{"formula": "KAu3S2", "sg": "C2/m", "case": "+2.25% uniaxial strain along [001]", "xc": "PET-MAD-S 1.6 (machine-learned potential)", "average volume per atom [Å³ per atom]": 26.6}
{"formula": "delafossite AgTaN2", "case": "-0.5% biaxial strain in the (11-20) plane", "xc": "PET-MAD-S 1.6 (machine-learned potential)", "average volume per atom [Å³ per atom]": 13.4}